Se_S defect in a free-standing 1T-ZrS2 monolayer | r²SCAN+rVV10 | ground-state charge for electron chemical potential at midgap: 0.00 e
CHCCHCCHCHO/Ru(0001) | rev-vdW-DF2 | shortest adsorbate-to-substrate C–Ru bond distance: 2.04 Å | shortest adsorbate-to-substrate H–Ru bond distance: 1.87 Å | shortest adsorbate-to-substrate O–Ru bond distance: 2.10 Å | longest intra-adsorbate C-C bond length: 1.45 Å | length of the C–H bond in the adsorbed state: 1.20 Å | length of the C–O bond in the adsorbed state: 1.31 Å